Simulation summary

[r2SCAN+rVV10] isolated slab with 6 metal-atom layers built from bulk P21/c ZrO2 in the (001) orientation, 27 Å² surface cell, 1 × (one O swapped for 2 Cl) on each of the top and bottom faces (remark: not checked against measurements): change from the bulk in the spacing between cation layers 1 and 2 (counted from the surface, mean of both faces) = -8.3 %, change from the bulk in the spacing between cation layers 2 and 3 (counted from the surface, mean of both faces) = -3.1 %, change from the bulk in the spacing between cation layers 3 and 4 (counted from the surface, mean of both faces) = -2.1 %